Crystal	Symmetry	System	Functional	Remark	Formation energy [eV per atom]	measured
tetragonal MgLa2O4	I4/mmm, No. 139	-	MACE-MPA-0 (machine-learned potential)	-	-3.31	-
Pb3SeTe2	P-3m1	-	PBEsol	-	-0.42	-
orthorhombic LaBi2AlO6	Pmn2_1, No. 31	-	r²SCAN	-	-2.26	-
CaTi2O4-type magnesium aluminium oxide	-	-	SCAN	doubtful: it includes the strain energy of another functional's geometry	-3.27	MgAl2O4 (spinel, Fd-3m): formation enthalpy = -2299.1 kJ/mol (298.15 K, about 15% inversion)
monoclinic Ni5Te8	C2/m, No. 12	-	LDA	doubtful: it includes the strain energy of another functional's geometry	-0.19	-
orthorhombic ordered PbZr0.5Ti0.5O3	Amm2, No. 38	-	PBE	-	-2.38	-
trigonal Ti3S2Se4	P3m1, No. 156	-	PBE+D3(BJ)	-	-1.22	-
tetragonal ordered Hf0.25Zr0.75O2	P-4m2, No. 115	-	SevenNet-l3i5+D3(BJ) (machine-learned potential)	-	-3.43	-
monoclinic Ga3Al3N5P	Cm, No. 8	-	MACE-MPA-0 (machine-learned potential)	-	-0.77	-
TiAl	P-6m2	-	LDA	-	-0.27	TiAl (P4/mmm): formation enthalpy = -17.4 kcal/mol (298 K)
tetragonal LaAl7N8	P4/mmm, No. 123	-	PBEsol	-	-1.04	-
rhombohedral LuNbC2	R-3m, No. 166	-	r²SCAN	doubtful: it includes the strain energy of another functional's geometry	-0.74	-
PbCd2F6	I4/mmm	-	PET-MAD-S 1.6 (machine-learned potential)	-	-2.52	-
In2PSb	R-3m	-	revPBE+D3(BJ)	doubtful: it includes the strain energy of another functional's geometry	0.02	-
monoclinic Pt3CoSiGe3	Pm, No. 6	-	PET-OMat-S (machine-learned potential)	-	-0.46	-
tetragonal Ge4O5	I4/m, No. 87	-	r²SCAN+rVV10	doubtful: it includes the strain energy of another functional's geometry	-0.87	-
rhombohedral SrHgBr3	R3c, No. 161	-	vdW-DF-C09	-	-1.65	-
TiMg	R-3m	-	PET-OMat-S (machine-learned potential)	-	0.20	-
trigonal ScGe2InTe5	P3m1, No. 156	-	rev-vdW-DF2	-	-0.44	-
CeHgSn	P63mc	-	PBE+D3	doubtful: it includes the strain energy of another functional's geometry	-0.39	-
cubic ErZnPb	F-43m, No. 216	-	PBEsol	not the ground state	-0.36	-
trigonal Li13Ge5	P-3m1, No. 164	-	PBE	doubtful: it includes the strain energy of another functional's geometry	-0.38	-
orthorhombic CoFeCTe	Pmn2_1, No. 31	-	revPBE	doubtful: it includes the strain energy of another functional's geometry	0.57	-
TaSnTe4	-	sheet	PBEsol	-	-0.17	-
InAlPAs	Pmm2	-	PBEsol	-	-0.34	-
orthorhombic Ta3Zn	Pmm2, No. 25	-	PBE	doubtful: it includes the strain energy of another functional's geometry	0.19	-
MoSSe	P-3m1	-	LDA	doubtful: it includes the strain energy of another functional's geometry	-0.90	-
trigonal BaZn2CTe	P3m1, No. 156	-	PET-MAD-S 1.6 (machine-learned potential)	-	-0.16	-
monoclinic ordered Na0.5Li0.5AsSe2	Cm, No. 8	-	PET-OMat-S (machine-learned potential)	-	-0.53	-
hexagonal VSiC2	P6_3mc, No. 186	-	LDA	doubtful: it includes the strain energy of another functional's geometry	0.12	-
Cd3S2Se	I-4m2	-	SCAN	-	-0.74	-
trigonal ordered WS0.75Se1.25	P3m1, No. 156	P3m1 chemical order, 25% hetero-pairs	PBE+D3(BJ)	-	-0.69	-